First-principles data

- Si2Cl6 on Si-terminated Mo3Si(110) with 8.9 preadsorbed Si atoms per nm², A = 1.35 nm²: rev-vdW-DF2 adsorbate Cl–Si bond length 2.05 Å, d(Si–Si) in the adsorbate 2.37 Å